Calculations on BaSrHf2O6 [P4/mmm] (+2.4% uniaxial strain along [110], other dimensions held) with GGA-PBEsol yield a mean nearest-neighbor separation of 2.229 angstrom, a shortest Sr nearest-neighbour distance of 2.803 angstrom and a d_max from Sr to its first coordination shell of 3.041 angstrom.
Calculations on PdNiGe2 [P21/m, monoclinic] (on the lattice of PdNiSi2) with GGA-PBEsol yield a mean nearest-neighbor separation of 2.332 angstrom and a mean first-shell distance at the Ge site of 2.453 angstrom.
With GGA-PBEsol, we obtain for a 2D sheet of sodium hexachloroniobate(V) (NaNbCl6) (-3% biaxial strain in its plane) a mean nearest-neighbor separation of 2.402 angstrom.
With r²SCAN, we obtain for CdSiN2 [R3m] (on the lattice of HgSiN2) a mean nearest-neighbor separation of 1.840 angstrom and a ⟨d_NN⟩ (Cd site, 4-fold coordination) of 2.231 angstrom.
Calculations on a 2D sheet of stannous sulfide (SnS) with DFT-LDA yield a mean nearest-neighbor separation of 2.546 angstrom, a separation of the outermost nuclei along the surface normal of 2.848 angstrom, a length of lattice vector a of 4.007 angstrom, a lattice constant b of 4.036 angstrom and a ⟨d_NN⟩ (S site, 5-fold coordination) of 2.798 angstrom.
With GGA-PBE, we obtain for ordered Ta0.5Nb0.5Co3 [P4/mmm, tetragonal] (+2.4% biaxial strain in the (100) plane, other dimensions held) a mean nearest-neighbor separation of 2.598 angstrom, a shortest Ta nearest-neighbour distance of 2.599 angstrom and a d_max from Ta to its first coordination shell of 2.629 angstrom.
Calculations on VTiCN [P4/mmm, tetragonal] (+3.6% shear strain between [001] and [110]) with DFT-LDA yield a mean nearest-neighbor separation of 2.053 angstrom, a shortest Ti nearest-neighbour distance of 2.053 angstrom and a d_max from Ti to its first coordination shell of 2.082 angstrom.
Calculations on SnCdO2 [P4mm] (on the lattice of SnZnO2) with PBE+D3(BJ) yield a mean nearest-neighbor separation of 2.199 angstrom and a ⟨d_NN⟩ (Cd site, 4-fold coordination) of 2.243 angstrom.
With GGA-PBEsol, we obtain for a sheet of VCrCl6 (+0.75% biaxial strain in its plane) a mean nearest-neighbor separation of 2.333 angstrom, a separation of the outermost nuclei along the surface normal of 2.655 angstrom, a shortest Cr nearest-neighbour distance of 2.330 angstrom and a d_max from Cr to its first coordination shell of 2.330 angstrom.
Calculations on GeTa4C4Sn [P3m1, trigonal] (+1.12% shear strain between [11-20] and [1-100]) with GGA-PBEsol yield a mean nearest-neighbor separation of 2.135 angstrom, a shortest Ge nearest-neighbour distance of 2.664 angstrom and a d_max from Ge to its first coordination shell of 2.758 angstrom.
Calculations on In6P5Sb [Cm, monoclinic] (+1% uniaxial strain along [100], other dimensions held) with GGA-PBEsol yield a mean nearest-neighbor separation of 2.574 angstrom, a shortest P nearest-neighbour distance of 2.545 angstrom and a d_max from P to its first coordination shell of 2.604 angstrom.
Calculations on a 2D sheet of cobalt dichloride (CoCl2) (+4% uniaxial strain along a shortest lattice vector) with GGA-PBE yield a mean nearest-neighbor separation of 2.411 angstrom, a separation of the outermost nuclei along the surface normal of 2.619 angstrom, a shortest Cl nearest-neighbour distance of 2.411 angstrom, a d_max from Cl to its first coordination shell of 2.474 angstrom and an in-plane strain perpendicular to the loading direction of -1.606 %.
Calculations on Hf2NbC2N [I4mm] (on the lattice of Hf2ZrC2N) with GGA-PBE yield a mean nearest-neighbor separation of 2.287 angstrom and a ⟨d_NN⟩ (Nb site, 6-fold coordination) of 2.316 angstrom.
Calculations on sodium lutetium sulfide (NaLuS2) [R-3m, rhombohedral] (+4.5% uniaxial strain along [1-100], other dimensions held) with r²SCAN yield a mean nearest-neighbor separation of 2.758 angstrom, a shortest Na nearest-neighbour distance of 2.914 angstrom and a d_max from Na to its first coordination shell of 2.988 angstrom.
Calculations on RuIr2NbO8 [Cmm2, orthorhombic] (+1% biaxial strain in the (001) plane, other dimensions held) with GGA-PBEsol yield a mean nearest-neighbor separation of 1.983 angstrom, a shortest Ir nearest-neighbour distance of 1.984 angstrom and a d_max from Ir to its first coordination shell of 2.081 angstrom.
Calculations on tetragonal tungsten silicide (-3.6% uniaxial strain along [001], other dimensions held) with GGA-PBE yield a mean nearest-neighbor separation of 2.521 angstrom, a shortest W nearest-neighbour distance of 2.532 angstrom and a d_max from W to its first coordination shell of 2.606 angstrom.